Calculations on HfAg2 (P4/nmm) with DFT (PBEsol) yield a C44 of 70.28 GPa, a Poisson's ratio (Hill) of 0.349, an aggregate compressional wave velocity VP of 3.812 km s⁻¹, a transverse elastic wave velocity in the polycrystal of 1.835 km s⁻¹ and an elastic-constant Debye temperature TD of 232.9 K.
With MACE-MPA-0+D3(BJ) (machine-learned potential), we obtain for tetragonal Cu2ZnBr4 (I-42m) a C44 of 17.32 GPa, a Poisson's ratio (Hill) of 0.309, an aggregate compressional wave velocity VP of 2.721 km s⁻¹, a transverse elastic wave velocity in the polycrystal of 1.431 km s⁻¹ and an elastic-constant Debye temperature TD of 163.4 K.
Calculations on CsGaSbH (P3m1) with SevenNet-l3i5+D3(BJ) (machine-learned potential) yield a C44 of 15.41 GPa, a Poisson's ratio (Hill) of 0.317, an aggregate compressional wave velocity VP of 2.930 km s⁻¹, a transverse elastic wave velocity in the polycrystal of 1.516 km s⁻¹ and an elastic-constant Debye temperature TD of 167.1 K.
With optB88-vdW, we obtain for tetragonal LiAgZnBr4 (I-4) a C44 of 7.41 GPa, a maximum phonon frequency at Γ (simulation cell) of 306.7 1/cm, a ΔH_mix relative to Ag2ZnBr4 (I-4) and Li2ZnBr4 (I-4) of 5.089 meV per atom, a Poisson's ratio (Hill) of 0.371, an aggregate compressional wave velocity VP of 2.517 km s⁻¹ and a transverse elastic wave velocity in the polycrystal of 1.139 km s⁻¹.
With PET-OMat-S (machine-learned potential), we obtain for Ti3VAl2C2 (P3m1) a C44 of 110.2 GPa, a Poisson's ratio (Hill) of 0.190, an aggregate compressional wave velocity VP of 8.239 km s⁻¹, a transverse elastic wave velocity in the polycrystal of 5.100 km s⁻¹ and an elastic-constant Debye temperature TD of 703.5 K.
With DFT (r2SCAN), we obtain for Sc3Ni2Zn (P4/mmm) a C44 of 49.17 GPa, a Poisson's ratio (Hill) of 0.298, an aggregate compressional wave velocity VP of 5.611 km s⁻¹, a transverse elastic wave velocity in the polycrystal of 3.011 km s⁻¹ and an elastic-constant Debye temperature TD of 393.3 K.
Calculations on CuHg2AlSe4 (I-42m) with PET-OMat-S (machine-learned potential) yield a C44 of 27.52 GPa, a Poisson's ratio (Hill) of 0.331, an aggregate compressional wave velocity VP of 3.454 km s⁻¹, a transverse elastic wave velocity in the polycrystal of 1.735 km s⁻¹ and an elastic-constant Debye temperature TD of 195.1 K.
Calculations on La3Zn2Al (P4/mmm) with SevenNet-l3i5 (machine-learned potential) yield a C44 of 30.17 GPa, a Poisson's ratio (Hill) of 0.347, an aggregate compressional wave velocity VP of 3.402 km s⁻¹, a transverse elastic wave velocity in the polycrystal of 1.646 km s⁻¹ and an elastic-constant Debye temperature TD of 183.9 K.
Calculations on trigonal InSiO3 (P-31m) with MACE-MPA-0 (machine-learned potential) yield a C44 of 44.15 GPa, a maximum phonon frequency at Γ (simulation cell) of 818.4 1/cm, a Poisson's ratio (Hill) of 0.277, an aggregate compressional wave velocity VP of 6.198 km s⁻¹, a transverse elastic wave velocity in the polycrystal of 3.445 km s⁻¹ and an elastic-constant Debye temperature TD of 472.4 K.
With DFT (PBEsol), we obtain for FeSi (Pm-3m) (at 6 GPa) a C44 of 124.2 GPa, a Poisson's ratio (Hill) of 0.293, an aggregate compressional wave velocity VP of 8.226 km s⁻¹, a transverse elastic wave velocity in the polycrystal of 4.452 km s⁻¹ and an elastic-constant Debye temperature TD of 687.0 K. Experimentally, FeSi (P213) at ambient pressure has a Debye temperature of 515 K (calorimetric).
With PET-OMat-S (machine-learned potential), we obtain for LaTiGaGe2 (I-4m2) a C44 of 32.80 GPa, a Poisson's ratio (Hill) of 0.291, an aggregate compressional wave velocity VP of 4.401 km s⁻¹, a transverse elastic wave velocity in the polycrystal of 2.390 km s⁻¹ and an elastic-constant Debye temperature TD of 289.3 K.
Calculations on tetragonal NaMgAsO4 (I-4) with MACE-MPA-0 (machine-learned potential) yield a C44 of 24.60 GPa, a Poisson's ratio (Hill) of 0.299, an aggregate compressional wave velocity VP of 5.100 km s⁻¹, a transverse elastic wave velocity in the polycrystal of 2.728 km s⁻¹ and an elastic-constant Debye temperature TD of 360.1 K.
Calculations on trigonal Hf3TaBi2P2 (P3m1) with PET-OMAD-S (machine-learned potential) yield a C44 of 103.5 GPa, a Poisson's ratio (Hill) of 0.303, an aggregate compressional wave velocity VP of 4.035 km s⁻¹, a transverse elastic wave velocity in the polycrystal of 2.144 km s⁻¹ and an elastic-constant Debye temperature TD of 261.6 K.
With MACE-MPA-0 (machine-learned potential), we obtain for BaLa2SnO6 (R3) a C44 of 30.05 GPa, a Poisson's ratio (Hill) of 0.340, an aggregate compressional wave velocity VP of 4.863 km s⁻¹, a transverse elastic wave velocity in the polycrystal of 2.396 km s⁻¹ and an elastic-constant Debye temperature TD of 308.7 K.
With MACE-MPA-0 (machine-learned potential), we obtain for rhombohedral HgZn2S3 (R3m) a C44 of 21.75 GPa, a Poisson's ratio (Hill) of 0.325, an aggregate compressional wave velocity VP of 4.209 km s⁻¹, a transverse elastic wave velocity in the polycrystal of 2.145 km s⁻¹ and an elastic-constant Debye temperature TD of 253.9 K.
With PET-MAD-S 1.6 (machine-learned potential), we obtain for tetragonal La4Ga2N (I4/mmm) a C44 of 19.58 GPa, a Poisson's ratio (Hill) of 0.297, an aggregate compressional wave velocity VP of 3.815 km s⁻¹, a transverse elastic wave velocity in the polycrystal of 2.049 km s⁻¹ and an elastic-constant Debye temperature TD of 224.8 K.